Simulation summary

Within ωB97M-V/SMD//B3LYP-D4, the first intermediate in the aqueous cleavage of the Si-N bond of Si(NH2)3-NH2 (a cluster model of silicon nitride) by F⁻ (2 further explicit waters, etchant at 1 mol/L, associative path; at this point: adduct) is found to have a Si-N Wiberg bond order (bond to the leaving group) of 0.76, an intrinsic atomic orbital charge on the central Si of 1.74 e, an intrinsic atomic orbital charge on the leaving N of -1.05 e and a Si-F Wiberg bond order (new bond) of 0.41.
o-ZrO2 (Pca2₁, polar) (clamped to the polar phase's (011) plane at -2% biaxial strain, in its own lowest orientation) was studied in r2SCAN+rVV10, where its effective coordination number of Zr equals 6.8, its mean bond length of Zr equals 2.134 Å, its effective coordination number of O equals 3.4 and its mean bond length of O equals 2.133 Å.
The reaction SbH3(g) → SbH2* + H* (dissociative adsorption) at two neighbouring atoms of a step's edge (bare Si and bare Si) on 2×1-reconstructed Si(001) with unrebonded SB steps, otherwise H-terminated (4.73 nm² cell) was studied in r2SCAN+rVV10 (remark: not checked against measurements; a structure isn't fully relaxed; its electronic state is in doubt), where its adsorption energy before reaction (negative if bound) equals -0.36 eV.
Within RPBE//r2SCAN+rVV10, the etch step (*N)(*O)2Si(NH2) + HF(g) → (*N)(*O)SiF(NH2) + *OH (HF breaking the Si-O back bond, with a neighbouring group of the surface as the proton's relay) on amorphous Si2N2O surface with 1.7 NH2/nm², 3.4 OH/nm² and 3.4 NH/nm² (at the Si that starts bonded to O at 1.63, O at 1.64, N at 1.71 and N at 1.72 Å, whose 1.63 Å bond breaks, 1.18 nm² cell) (remark: not checked against measurements; one patch of a glass that a learned potential made; one site of one small amorphous model; the surface is metastable, as it has a lower form) is found to have an adsorption energy before reaction (negative if bound) of -0.61 eV and a reaction energy (from the separated reactants to the product, at the best site found) of -0.09 eV.